Ca2ZrSnN4 (P2/m, #10), at 4 gigapascals by PBEsol (remark: without LO-TO splitting) => maximum zone-center phonon frequency (no LO-TO splitting) 623 cm⁻¹
TlMgBiBr6 (P312, #149) by PET-OMat-S (machine-learned potential) (remark: without LO-TO splitting) => maximum zone-center phonon frequency (no LO-TO splitting) 218 cm⁻¹